First-principles data

| Formula | Space group | Case | Functional | Result |
|---|---|---|---|---|
| Zn4SeS3 | P-43m | point defect Rh_Zn, alloy with an ordered atomic arrangement | HSE06 | d_NN(Rh–S) at q = +1 2.32 angstrom; off-center distance of the Rh dopant, charge state +1 0.10 angstrom; d_NN(Rh–S) at q = 0 2.38 angstrom; off-center distance of the Rh dopant, charge state 0 0.04 angstrom; d_NN(Rh–S) at q = -1 2.36 angstrom; off-center distance of the Rh dopant, charge state -1 0.32 angstrom |
| Ge4SeS3 | P-1 | point defect Rh_Ge, ordered alloy, Wyckoff position 2i with 2 S and 1 Se neighbors at an average distance of 2.48 Å | r²SCAN+rVV10 | d_NN(Rh–S) at q = +1 2.38 angstrom; off-center distance of the Rh dopant, charge state +1 0.87 angstrom; d_NN(Rh–S) at q = 0 2.35 angstrom; off-center distance of the Rh dopant, charge state 0 0.86 angstrom; d_NN(Rh–S) at q = -2 2.32 angstrom; off-center distance of the Rh dopant, charge state -2 0.96 angstrom |